First-principles data

Calculations on a free-standing (101) film of 6 cation layers cut from tetragonal (P42/nmc) Hf0.5Zr0.5O2 (indexed on a 3.6 × 3.6 × 5.2 Å cell, Hf and Zr in alternate planes, with 2 H2O taken up on each face, doped with 1 Ge for Hf per 45 Å² cell, dopants in the middle layers) with r2SCAN+rVV10 (remark: not checked against measurements) yield a solution energy (rutile GeO2 consumed, monoclinic HfO2 formed) of 0.244 eV per Ge.

Calculations on a freestanding (110)-oriented rutile TiO2 (P42/mnm) film 6 cation layers thick (2x1 cell, bare film, Ge-doped at 1 Ti sites, cell area 38 Å², dopants in the central layers) with r2SCAN+rVV10 (remark: not checked against measurements) yield a solution energy (taking up rutile GeO2 and giving off rutile TiO2) of 0.317 eV per Ge and an absolute change on doping in the vacuum-level difference between the two faces of 0.02 eV.